First-principles data

Within DFT (PBE), IrCuAl2 in P4/mmm is found to have a volumetric mass density of 9.507 g/cc, an average distance from each atom to its closest neighbor of 2.594 Å, a unit-cell edge length a of 2.989 Å, a c-axis lattice parameter of 6.055 Å and an average Cu-site bond length (8 nearest neighbors) of 2.588 Å.

Ta2MoN3 in P-6 was studied in DFT (PBE), where its density of electronic states g(E) within roughly 0.2 eV on either side of the Fermi level equals 0.438 states/eV per atom.

Within PBE0@PBE, Al1 Ga2 N4 Y1 in I4̄ is found to have a calculated bandgap of 3.9 eV.

Within r2SCAN meta-GGA, cubic perovskite cesium cadmium fluoride in Pm3̄m (uniaxial strain ∥ [001]: +1.2%) is found to have a cell volume per atom of 18 Å3/atom.

Within vdW-DF-cx, Ga1 Lu2 Mg1 in Fm3̄m (at the lattice parameters of MgLu₂Al) is found to have a density of electronic states g(E) within roughly 0.2 eV on either side of the Fermi level of 0.615 states/eV per atom and a mean magnitude of the group velocity on the Fermi surface of 3.980 10⁵ m/s.

Within PW91, 2H-silicon carbide in P6₃mc (remark: doubtful: it includes the strain energy of another functional's geometry) is found to have a heat of formation of -0.3 eV atom⁻¹. Experiment gives SiC (β, cubic, F-43m) a formation enthalpy of -65 kJ/mol (298 K).

Within LAK, Cr1 N1 Nb1 in P4/nmm (+2.4% (001) biaxial strain) is found to have a density of electronic states g(E) within roughly 0.2 eV on either side of the Fermi level of 0.422 states/eV per atom.

Within MACE-MPA-0+D3(BJ) (machine-learned potential), Mg4GeSnO8 in P2/m is found to have a B0 of 145 GPa.

Within DFT (PBEsol), B1 Ni1 Si2 Ti5 in Amm2 (+2% (001) biaxial strain, out-of-plane dimension fixed) is found to have an average distance from each atom to its closest neighbor of 2.411 Å, a min. B–1NN distance of 2.135 Å and a longest B–X distance (X = first-shell neighbor) of 2.514 Å.

Within DFT (PBE), tungsten mononitride in P6₃mc is found to have a density of electronic states g(E) within roughly 0.2 eV on either side of the Fermi level of 0.671 states/eV per atom.

Within HSE06 hybrid DFT, S7 Se1 Sn1 W3 in P3m1 is found to have a calculated bandgap of 0.6 eV.

Within vdW-DF-cx, Fe1 S1 Se1 Zn1 in Cm is found to have a magnetization M of 0.0 μB/atom.

Mn1 Ni1 O6 Sr2 in P4/mmm was studied in DFT (PBEsol) (remark: doubtful), where its spin polarisation of the electronic states near the Fermi level equals 60.00 %.

Within r2SCAN+D3(BJ), GaSe in C2/m is found to have a min. optical phonon freq. at Γ (imag. as negative) of 97.53 cm-1.

Within PBE+U, K2Fe2Nb4O13 in C2/m is found to have a heat of formation of -2.7 eV atom⁻¹.

Co6 Pd1 in P3̄m1 (+1.5% (0001) biaxial strain) was studied in MEAM (force field), where its cell volume per atom equals 12 Å3/atom.